Computed values

* Si, interstitial hydrogen atom next to a substitutional boron impurity, charge 0, C3v symmetry, local vibrational mode: the 2nd highest of 3, 2-fold degenerate: DFT-r2SCAN harmonic vibrational frequency 652 cm-1, ω_harm (64-site cell, 1 k-point) 661 cm-1, harmonic vibrational frequency with the defect's ¹¹B replaced by ¹⁰B 677 cm-1